First-principles data

compound & space group & system & method & remark & result \\
\hline
Si & Fd-3m & Pb on Si's site at the 30° Shockley partial, Burgers vector 1/6⟨112⟩, line along ⟨110⟩, glide plane (111), core structure: glide set, with its core atoms paired along the line, one defect per 15.4 Å of line & HSE06 on r2SCAN geometries & not checked against measurements & stable q (core site, EF − EV = Eg/2) 0.00 e; equilibrium charge state q in the bulk for EF = E_VBM + Eg/2 0.00 e \\
cubic germanium & Fd-3m, no. 227 & B_Ge at the perfect screw dislocation, Burgers vector 1/2⟨110⟩, line along ⟨110⟩, core structure: glide set, reconstructed with a double period, one defect per 16.1 Å of line & HSE06 on r2SCAN geometries & not checked against measurements; an electronic state is unsure & ground-state charge of the core-segregated defect, Fermi level 48% of the gap above the valence band edge -1 e; ground-state charge of the defect in bulk material away from the dislocation, Fermi level 48% of the gap above the valence band edge -1 e \\
single interstitial K atom in a-SrTiO3 & - & EF − E_VBM = Eg/2 & r2SCAN+rVV10 on r2SCAN geometries & not checked against measurements; a learned potential made the glass & minimum-energy charge state q 1 e \\
cubic gallium arsenide & F-43m, no. 216 & interstitial H at the core of the 90° Shockley partial dislocation with Ga core atoms, Burgers vector 1/6⟨112⟩, line along ⟨110⟩, glide plane (111), core structure: glide set, with the double-period reconstruction, one defect per 16.0 Å of line & HSE06 on r2SCAN geometries & not checked against measurements & stable q (core site, EF − EV = Eg/2) 1 e; equilibrium charge state q in the bulk for EF = E_VBM + Eg/2 1 e; +1/-1 charge-state transition energy in the bulk crystal, away from the dislocation, referenced to the bulk valence band edge 0.91 eV \\